Simulation summary

1. LaTc$_{3}$O$_{12}$ [R3c, No. 161]: DFT (r2SCAN) mean atoms-in-molecules (AIM) charge on La 2.28 e, mean atoms-in-molecules (AIM) charge on Tc 2.60 e, mean atoms-in-molecules (AIM) charge on O -0.84 e
2. C$_{12}$H$_{8}$O$_{10}$P$_{2}$W$_{2}$ [P$\bar{1}$, No. 2]: r²SCAN+rVV10 mean atoms-in-molecules (AIM) charge on W 1.53 e, mean atoms-in-molecules (AIM) charge on H -0.07 e, mean atoms-in-molecules (AIM) charge on C 0.61 e, mean atoms-in-molecules (AIM) charge on P 1.07 e, mean atoms-in-molecules (AIM) charge on O -1.20 e
3. RbPuIrO6 [C2/m]: r²SCAN+U mean atoms-in-molecules (AIM) charge on Rb 0.92 e, mean atoms-in-molecules (AIM) charge on Pu 2.63 e, mean atoms-in-molecules (AIM) charge on Ir 2.28 e, mean atoms-in-molecules (AIM) charge on O -0.97 e
4. Na2LiRhH4 [Cmcm]: DFT (r2SCAN) mean atoms-in-molecules (AIM) charge on Na 0.82 e, mean atoms-in-molecules (AIM) charge on Li 0.88 e, mean atoms-in-molecules (AIM) charge on Rh -0.51 e, mean atoms-in-molecules (AIM) charge on H -0.50 e
5. Y$_{2}$Ir$_{4}$ZnSi$_{3}$ [P$\bar{4}$m2, No. 115]: DFT (r2SCAN) mean atoms-in-molecules (AIM) charge on Y 1.84 e, mean atoms-in-molecules (AIM) charge on Ir -1.81 e, mean atoms-in-molecules (AIM) charge on Zn 0.35 e, mean atoms-in-molecules (AIM) charge on Si 1.06 e
6. La$_{4}$Rh$_{8}$P$_{9}$ [Cmcm, No. 63]: DFT (r2SCAN) mean atoms-in-molecules (AIM) charge on La 1.62 e, mean atoms-in-molecules (AIM) charge on Rh -0.31 e, mean atoms-in-molecules (AIM) charge on P -0.44 e
7. La$_{3}$Pd$_{5}$Si [Imma, No. 74]: DFT (r2SCAN) mean atoms-in-molecules (AIM) charge on La 1.48 e, mean atoms-in-molecules (AIM) charge on Pd -0.93 e, mean atoms-in-molecules (AIM) charge on Si 0.21 e
8. MnPtAu$_{2}$ [I4/mmm, No. 139]: DFT (r2SCAN) mean atoms-in-molecules (AIM) charge on Mn 1.08 e, mean atoms-in-molecules (AIM) charge on Pt -0.52 e, mean atoms-in-molecules (AIM) charge on Au -0.28 e
9. CaPaF$_{6}$ [Fm$\bar{3}$m, No. 225]: DFT (r2SCAN) mean atoms-in-molecules (AIM) charge on Ca 1.72 e, mean atoms-in-molecules (AIM) charge on Pa 2.93 e, mean atoms-in-molecules (AIM) charge on F -0.77 e
10. Nb$_{2}$NiTe$_{6}$ [C2/m, No. 12]: r²SCAN+rVV10 mean atoms-in-molecules (AIM) charge on Ni 0.07 e, mean atoms-in-molecules (AIM) charge on Nb 1.25 e, mean atoms-in-molecules (AIM) charge on Te -0.43 e
11. BaYFe$_{4}$O$_{7}$ [C2, No. 5]: r²SCAN+U mean atoms-in-molecules (AIM) charge on Ba 1.58 e, mean atoms-in-molecules (AIM) charge on Y 2.25 e, mean atoms-in-molecules (AIM) charge on Fe 1.45 e, mean atoms-in-molecules (AIM) charge on O -1.38 e
12. Cs4CdGe2O7 [P-1]: DFT (r2SCAN) mean atoms-in-molecules (AIM) charge on Cs 0.86 e, mean atoms-in-molecules (AIM) charge on Cd 1.17 e, mean atoms-in-molecules (AIM) charge on Ge 2.38 e, mean atoms-in-molecules (AIM) charge on O -1.34 e
13. LaPt2Cu3 [Cmmm]: DFT (r2SCAN) mean atoms-in-molecules (AIM) charge on La 1.68 e, mean atoms-in-molecules (AIM) charge on Pt -0.88 e, mean atoms-in-molecules (AIM) charge on Cu 0.03 e
14. Ti$_{6}$VRu$_{5}$ [Immm, No. 71]: DFT (r2SCAN) mean atoms-in-molecules (AIM) charge on Ti 1.36 e, mean atoms-in-molecules (AIM) charge on V 0.23 e, mean atoms-in-molecules (AIM) charge on Ru -1.68 e
15. C$_{4}$H$_{22}$Cl$_{3}$NdO$_{10}$ [P$\bar{1}$, No. 2]: r²SCAN+rVV10 mean atoms-in-molecules (AIM) charge on Nd 2.36 e, mean atoms-in-molecules (AIM) charge on H 0.47 e, mean atoms-in-molecules (AIM) charge on C 0.48 e, mean atoms-in-molecules (AIM) charge on O -1.24 e, mean atoms-in-molecules (AIM) charge on Cl -0.74 e
16. Sr$_{2}$IrZn$_{3}$ [Fmmm, No. 69]: DFT (r2SCAN) mean atoms-in-molecules (AIM) charge on Sr 1.36 e, mean atoms-in-molecules (AIM) charge on Ir -1.58 e, mean atoms-in-molecules (AIM) charge on Zn -0.38 e